DFT results

According to DFT (PBEsol), H at the Σ7 (321)[-111] symmetric tilt grain boundary in fcc Cu (one solute atom per 0.96 nm²) (remark: the same calculation in r2SCAN missed its lab check) has an impurity segregation energy at the preferred site with respect to an interstitial position in bulk Cu (negative = exothermic) of -0.15 eV. According to DFT (PBEsol), C segregant at the coincidence interface between Cu(111) and β-Si₃N₄(0001) (1 solute per 0.50 nm², 9:1 surface unit cell match, twist angle 0°, Si₃N₄ strain -0.3% and -0.3%) (remark: not checked against measurements; an idealized interface, with no sites tried inside the Si3N4) has an impurity segregation energy at the preferred site with respect to an interstitial position in bulk Cu (negative = exothermic) of -0.99 eV.